DFT results

compound; space group; theory; result; experiment
SrIn2Cl4; I-42d; r²SCAN+rVV10; "crystal density 3.93 g/cc; E_hull (compound itself excluded from the hull) 65 meV atom⁻¹; cohesive energy 3.55 eV/atom"; -
Pd2Te; No. 63; vdW-DF-cx; "crystal density 9.46 g/cc; E_hull (compound itself excluded from the hull) 92 meV atom⁻¹; electronic density of states at the Fermi level N(EF) 0.62 per eV per atom"; -
TaRu3H; Pm-3m; r²SCAN; "crystal density 13.41 g/cc; E_hull (compound itself excluded from the hull) -29 meV atom⁻¹; electronic density of states at the Fermi level N(EF) 0.80 per eV per atom"; -
K2Cd3Br8; No. 166; r²SCAN+rVV10; "crystal density 4.10 g/cc; E_hull (compound itself excluded from the hull) 33 meV atom⁻¹; cohesive energy 2.68 eV/atom"; -
Hg3Ge3Si5O17; No. 1; r²SCAN; "crystal density 4.30 g/cc; cohesive energy 5.22 eV/atom"; -
CaAlSnN3; No. 160; r²SCAN; "crystal density 5.12 g/cc; cohesive energy 4.74 eV/atom"; -
ordered ZrSe1.5S1.5; No. 6; r²SCAN+rVV10; "crystal density 4.67 g/cc; E_hull (compound itself excluded from the hull) 48 meV atom⁻¹; cohesive energy 4.97 eV/atom"; -
AgMgInCl6; No. 149; optB86b-vdW; "crystal density 3.51 g/cc; E_hull (compound itself excluded from the hull) 5 meV atom⁻¹"; -
PbSm3Ga5O14; No. 143; r²SCAN; "crystal density 6.89 g/cc; E_hull (compound itself excluded from the hull) 49 meV atom⁻¹"; -
MoTeO5; Ima2; r²SCAN+rVV10; "crystal density 4.67 g/cc; E_hull (compound itself excluded from the hull) 63 meV atom⁻¹; cohesive energy 4.87 eV/atom"; -
Pd5ZnSe; No. 123; r²SCAN+rVV10; "crystal density 10.40 g/cc; E_hull (compound itself excluded from the hull) -13 meV atom⁻¹; cohesive energy 4.14 eV/atom; electronic density of states at the Fermi level N(EF) 0.24 per eV per atom"; -
diiron nitride; No. 58; r²SCAN; "crystal density 6.95 g/cc; cohesive energy 4.71 eV/atom; electronic density of states at the Fermi level N(EF) 0.535 per eV per atom"; Fe2N (phase not stated): density 7.08 g/cm³ (X-ray density)
PbBrCl3; No. 11; r²SCAN+rVV10; "crystal density 4.26 g/cc; E_hull (compound itself excluded from the hull) 53 meV atom⁻¹; cohesive energy 2.58 eV/atom"; -
AlSCl7; R3m; r²SCAN+D4; "crystal density 1.87 g/cc; E_hull (compound itself excluded from the hull) 26 meV atom⁻¹"; -
Y8C3I9; No. 12; r²SCAN+rVV10; "crystal density 5.46 g/cc; E_hull (compound itself excluded from the hull) 1 meV atom⁻¹; cohesive energy 4.83 eV/atom; electronic density of states at the Fermi level N(EF) 0.27 per eV per atom"; -
NaCd2; No. 191; r²SCAN; "crystal density 5.78 g/cc; E_hull (compound itself excluded from the hull) 25 meV atom⁻¹; cohesive energy 1.19 eV/atom; electronic density of states at the Fermi level N(EF) 0.36 per eV per atom"; -
MgSiH6; No. 148; r²SCAN; "crystal density 1.42 g/cc; cohesive energy 2.57 eV/atom"; -
Cs2NaSbCl6; No. 160; r²SCAN+rVV10; "crystal density 2.34 g/cc; E_hull (compound itself excluded from the hull) 193 meV atom⁻¹; cohesive energy 3.01 eV/atom"; -
SrPd3Sb; P4mm; r²SCAN; "crystal density 8.01 g/cc; electronic density of states at the Fermi level N(EF) 0.42 per eV per atom"; -
NaGaS2; I-42d; GGA-PBEsol; crystal density 2.89 g/cc; -
MgAl3Ge; P4/nmm; r²SCAN; "crystal density 3.38 g/cc; E_hull (compound itself excluded from the hull) 63 meV atom⁻¹; cohesive energy 3.32 eV/atom; electronic density of states at the Fermi level N(EF) 0.28 per eV per atom"; -
CaZrF6; R-3; r²SCAN+rVV10; "crystal density 3.20 g/cc; E_hull (compound itself excluded from the hull) 72 meV atom⁻¹; cohesive energy 5.81 eV/atom"; -
tetragonal silver monoiodide; No. 129; r²SCAN+D4; "crystal density 6.13 g/cc; E_hull (compound itself excluded from the hull) -84 meV atom⁻¹"; AgI (iodargyrite, P63mc): density 5.5 g/cm³
36H-carborundum; No. 156; r²SCAN+rVV10; "crystal density 3.23 g/cc; E_hull (compound itself excluded from the hull) -324 meV atom⁻¹; cohesive energy 6.59 eV/atom"; "SiC (phase not stated): density 3.16 g/cm³; SiC (β (cubic), F-43m): cohesive energy 6.34 eV per atom"
caesium platinide; No. 194; r²SCAN; "crystal density 6.71 g/cc; E_hull (compound itself excluded from the hull) 66 meV atom⁻¹; cohesive energy 2.43 eV/atom"; -
Au2PbSb; P-6m2; r²SCAN+rVV10; "crystal density 12.41 g/cc; E_hull (compound itself excluded from the hull) 7 meV atom⁻¹; cohesive energy 3.43 eV/atom; electronic density of states at the Fermi level N(EF) 0.39 per eV per atom"; -
NaCaAs; P4/nmm; rev-vdW-DF2; crystal density 3.14 g/cc; -
WMoO6; P1; r²SCAN+rVV10; "crystal density 5.80 g/cc; E_hull (compound itself excluded from the hull) 15 meV atom⁻¹; cohesive energy 6.13 eV/atom"; -
La2Au; No. 36; r²SCAN; "crystal density 8.21 g/cc; E_hull (compound itself excluded from the hull) 34 meV atom⁻¹; cohesive energy 4.36 eV/atom; electronic density of states at the Fermi level N(EF) 1.01 per eV per atom"; -
Na3Sc(BO3)2; No. 149; r²SCAN; "crystal density 2.73 g/cc; cohesive energy 5.65 eV/atom"; -
HoBeSiH; No. 129; r²SCAN; "crystal density 6.48 g/cc; electronic density of states at the Fermi level N(EF) 0.124 per eV per atom"; -
PSCl; No. 40; r²SCAN+D4; "crystal density 1.98 g/cc; E_hull (compound itself excluded from the hull) 42 meV atom⁻¹"; -